Computed values

NbNiAl (space group F-43m, cubic) / r2SCAN / energy of formation: -0.4 eV per atom
CsCl-type ScPd / r2SCAN, from the Fermi surface / mean plasma frequency: 6.82 eV
ThIn3 (space group Pm-3m, cubic) / PBEsol with the coupling to phonons / Sommerfeld coefficient γ: 6.41 mJ/(mol K²)
CsSnCl3 (space group R3m, rhombohedral) / r2SCAN, of the electrons alone, at long wavelengths / birefringence: 0.061 / refractive index: 2.124
α-NaBH4 (space group F-43m) / r2SCAN / energy of formation: -0.4 eV per atom [measured: NaBH4 (I, Fm-3m): formation enthalpy -183.3 kJ/mol]
CaCdSn (space group P-62m) / r2SCAN (remark: only rough, in a semimetal) / ratio of the second-greatest to the greatest of the three principal plasma energies: 1
Tl2PtTiS4 (space group I4/mcm, tetragonal) / PBE / density-of-states mass of the holes: 1.032 mₑ / holes' distance to the next band at their edge: 0.63 eV
Li2CaSiO4 (space group I-42m) / PBEsol / largest coupling of a shear thickness vibration: 15.3 % / largest transverse coefficient e31,f of a clamped film: 1.52 C/m² / largest harvesting figure e31,f²/ε: 19.7 GPa
Li2AuSn2 (space group I41/amd, tetragonal) / r2SCAN / net moment: 0.0 μB per atom
RbReO2Cl4 (space group P1, triclinic), no spin / r2SCAN+rVV10 / volume: 24 Å³ per atom
Pd3Cd (space group I4/mmm, tetragonal) / r2SCAN / volume: 16 Å³ per atom
KBaCo2O4 (space group I-4, tetragonal) / r2SCAN+U / energy of formation: -1.7 eV per atom